First-principles data

At the r²SCAN level, Be2CdF8K [C2/m, No. 12] shows an average net Bader charge per K atom of 0.93 e, an average net Bader charge per Cd atom of 1.55 e, an average net Bader charge per Be atom of 1.78 e and an average net Bader charge per F atom of -0.76 e.
At the r²SCAN level, Pd5Sn2 [Cccm, No. 66] shows an average net Bader charge per Pd atom of -0.31 e and an average net Bader charge per Sn atom of 0.78 e.
At the r²SCAN level, yttrium oxyfluoride (YOF) [P21/c, No. 14] shows an average net Bader charge per Y atom of 2.28 e, an average net Bader charge per O atom of -1.44 e and an average net Bader charge per F atom of -0.84 e.
According to r²SCAN, TiP-type AsHf has an average net Bader charge per Hf atom of 1.69 e and an average net Bader charge per As atom of -1.69 e.
At the r²SCAN level, RbPd(SO4)2 [P-1] shows an average net Bader charge per Rb atom of 0.92 e, an average net Bader charge per Pd atom of 1.26 e, an average net Bader charge per S atom of 4.03 e and an average net Bader charge per O atom of -1.28 e.
According to r2SCAN+rVV10, Br3Cl4HK8 [R-3m, No. 166] has an average net Bader charge per K atom of 0.84 e, an average net Bader charge per H atom of -0.80 e, an average net Bader charge per Br atom of -0.83 e and an average net Bader charge per Cl atom of -0.85 e.
At the r²SCAN level, Pd4Sb3SnSr2 [P-4m2, No. 115] shows an average net Bader charge per Sr atom of 1.43 e, an average net Bader charge per Pd atom of -0.70 e, an average net Bader charge per Sn atom of 0.25 e and an average net Bader charge per Sb atom of -0.11 e.
According to r²SCAN, Al4CrHf [Pmma, No. 51] has an average net Bader charge per Hf atom of 1.19 e, an average net Bader charge per Cr atom of -2.89 e and an average net Bader charge per Al atom of 0.42 e.